1. BiEr2Na3Te6 in C2/m: r2SCAN+rVV10 valence-band separation Ev1 − Ev2 0.00 eV
2. CsLiO4Se in P31c: r2SCAN valence-band separation Ev1 − Ev2 0.00 eV
3. Er2O11Te4 in C2/c: r2SCAN valence-band separation Ev1 − Ev2 0.12 eV
4. C9H6BrClS in P21/c: r2SCAN+rVV10 valence-band separation Ev1 − Ev2 0.00 eV
5. Fr2LiSbBr6 in Fm-3m: r2SCAN+rVV10 valence-band separation Ev1 − Ev2 0.67 eV
6. Al2Cl8InTl in R-3: r2SCAN+rVV10 valence-band separation Ev1 − Ev2 0.92 eV
7. LaP2 in Cc: r2SCAN valence-band separation Ev1 − Ev2 0.18 eV
8. AgF4KMg in I4mm: r2SCAN valence-band separation Ev1 − Ev2 0.01 eV